Simulation summary

1. bare W(100), one impact of a neutral 25 eV He atom, incident along the normal, on a line that passes 1.65 Å from W at the top and 1.80 Å from W at the top, slab at 0 K, depths below the host's highest atom, negative above it: r²SCAN molecular dynamics (remark: one trajectory, not a mean) kinetic energy (KE) of the substrate atoms at a simulation time of 12.5 fs 0.48 eV, kinetic energy (KE) of the substrate atoms at a simulation time of 13.8 fs 1.19 eV, kinetic energy (KE) of the substrate atoms at a simulation time of 21.7 fs 2.51 eV, kinetic energy (KE) of the substrate atoms at a simulation time of 28.2 fs 2.34 eV, kinetic energy (KE) of the substrate atoms at a simulation time of 32.4 fs 2.14 eV, kinetic energy (KE) of the substrate atoms at a simulation time of 38.4 fs 1.76 eV
2. H-passivated 2×1 Si(100) surface with each dimer atom capped by a single H, one impact of a neutral 25 eV Ar atom, incident along the normal, on a line that passes 1.92 Å from Si 1.2 Å below the top and 0.14 Å from Si 2.5 Å below the top, slab at 0 K, depths below the host's highest atom, negative above it: r²SCAN molecular dynamics (remark: one trajectory, not a mean) kinetic energy (KE) of the substrate atoms at a simulation time of 40.2 fs 6.13 eV, kinetic energy (KE) of the substrate atoms at a simulation time of 42.1 fs 8.85 eV, kinetic energy (KE) of the substrate atoms at a simulation time of 166.7 fs 4.04 eV, kinetic energy (KE) of the substrate atoms at a simulation time of 292.1 fs 5.50 eV, kinetic energy (KE) of the substrate atoms at a simulation time of 417.5 fs 3.09 eV, kinetic energy (KE) of the substrate atoms at a simulation time of 542.9 fs 2.83 eV
3. bare Pt(111), one impact of a neutral 4 eV Xe atom, incident at 45° from the normal, on a line that passes 1.69 Å from Pt at the top and 0.41 Å from Pt at the top, slab at 0 K, depths below the host's highest atom, negative above it: r²SCAN molecular dynamics (remark: one trajectory, not a mean) kinetic energy (KE) of the substrate atoms at a simulation time of 1.3 fs 0.00 eV, kinetic energy (KE) of the substrate atoms at a simulation time of 27.2 fs 0.00 eV, kinetic energy (KE) of the substrate atoms at a simulation time of 53.7 fs 0.00 eV, kinetic energy (KE) of the substrate atoms at a simulation time of 80.2 fs 0.00 eV, kinetic energy (KE) of the substrate atoms at a simulation time of 107.3 fs 0.02 eV, kinetic energy (KE) of the substrate atoms at a simulation time of 131 fs 0.27 eV
4. fluorinated monoclinic HfO2(-111), with 18.3 F per nm², one impact of a neutral 35 eV Ar atom, incident along the normal, aimed at a point 0.1 Å from the middle of the widest gap between the top atoms, on a line that passes 1.73 Å from F 1.0 Å above the top and 1.85 Å from F 0.3 Å above the top, slab at 0 K, depths below the host's highest atom, negative above it: r²SCAN molecular dynamics (remark: one trajectory, not a mean) kinetic energy (KE) of the substrate atoms at a simulation time of 118.2 fs 9.73 eV, kinetic energy (KE) of the substrate atoms at a simulation time of 202.2 fs 9.85 eV
5. chlorine-terminated Si₀.₅Ge₀.₅ (100) in the 2×1 reconstruction with singly capped dimer atoms, one impact of a neutral 50 eV Ar atom, incident along the normal, aimed at a point 0.1 Å from the middle of the widest gap between the top atoms, on a line that passes 1.85 Å from Ge 1.2 Å below the top and 0.23 Å from Ge 2.5 Å below the top, slab at 0 K, depths below the host's highest atom, negative above it: r²SCAN molecular dynamics (remark: one trajectory, not a mean) kinetic energy (KE) of the substrate atoms at a simulation time of 26.1 fs 0.14 eV, kinetic energy (KE) of the substrate atoms at a simulation time of 30.4 fs 0.16 eV, kinetic energy (KE) of the substrate atoms at a simulation time of 41.2 fs 9.57 eV, kinetic energy (KE) of the substrate atoms at a simulation time of 88.1 fs 19.31 eV, kinetic energy (KE) of the substrate atoms at a simulation time of 156.6 fs 3.55 eV, kinetic energy (KE) of the substrate atoms at a simulation time of 201.6 fs 4.64 eV
6. 1L-MoS₂, one impact of a neutral 25 eV Xe atom, incidence along the surface normal, impact parameters of 1.44 Å and 1.89 Å with respect to two first-layer S atoms, surface temperature 0 K, depth counted downward from the top host atom: r²SCAN molecular dynamics (remark: one trajectory, not a mean) kinetic energy (KE) of the substrate atoms at a simulation time of 65.5 fs 4.38 eV, kinetic energy (KE) of the substrate atoms at a simulation time of 108 fs 5.02 eV, kinetic energy (KE) of the substrate atoms at a simulation time of 184.4 fs 8.29 eV, kinetic energy (KE) of the substrate atoms at a simulation time of 205.6 fs 9.39 eV, kinetic energy (KE) of the substrate atoms at a simulation time of 226.4 fs 11.29 eV, kinetic energy (KE) of the substrate atoms at a simulation time of 265.9 fs 7.50 eV
7. graphite(0001), one impact of a neutral 36 eV Ar atom, incident along the normal, aimed at a point 0.1 Å from the middle of the widest gap between the top atoms, on a line that passes 1.32 Å from C at the top and 1.36 Å from C at the top, slab at 0 K, depths below the host's highest atom, negative above it: r²SCAN molecular dynamics (remark: one trajectory, not a mean) kinetic energy (KE) of the substrate atoms at a simulation time of 1 fs 0.00 eV, kinetic energy (KE) of the substrate atoms at a simulation time of 5.9 fs 0.00 eV, kinetic energy (KE) of the substrate atoms at a simulation time of 10.9 fs 0.07 eV, kinetic energy (KE) of the substrate atoms at a simulation time of 16.6 fs 1.77 eV, kinetic energy (KE) of the substrate atoms at a simulation time of 19.4 fs 4.57 eV, kinetic energy (KE) of the substrate atoms at a simulation time of 37.2 fs 14.27 eV
8. rearranged form of amorphous SiO2 with F, one impact of a neutral 35 eV Ar atom, incident along the normal, aimed at a point 0.1 Å from the middle of the widest gap between the top atoms, on a line that passes 1.84 Å from F 0.5 Å below the top and 1.56 Å from O 1.2 Å below the top, slab at 0 K, depths below the host's highest atom, negative above it: r²SCAN molecular dynamics (remark: the total energy wasn't well conserved; one trajectory, not a mean; a learned potential made the glass) kinetic energy (KE) of the substrate atoms at a simulation time of 1 fs 0.00 eV, kinetic energy (KE) of the substrate atoms at a simulation time of 6 fs 0.00 eV, kinetic energy (KE) of the substrate atoms at a simulation time of 11 fs 0.01 eV, kinetic energy (KE) of the substrate atoms at a simulation time of 16.1 fs 0.23 eV, kinetic energy (KE) of the substrate atoms at a simulation time of 21.6 fs 1.78 eV, kinetic energy (KE) of the substrate atoms at a simulation time of 27.3 fs 4.35 eV
9. pristine Mo(110), one impact of a neutral 25 eV Cl atom, normally incident, aimed 0.87 Å from a top-layer Mo atom and 0.84 Å from one 2.1 Å deep, substrate temperature 0 K, depths relative to the highest substrate atom, negative above it: r²SCAN molecular dynamics (remark: one trajectory, not a mean) kinetic energy (KE) of the substrate atoms at a simulation time of 329 fs 4.26 eV